Calculated properties

Crystal	Symmetry	System	Theory	Remark	Result
HgZn₄Se₄Te	No. 44	-	PBE	-	formation energy -0.54 eV/atom
hcp Ag	No. 194	substitutional boron impurity (BAg), 1 of 36 replaced	r2SCAN	doubtful	substitution energy 2.97 eV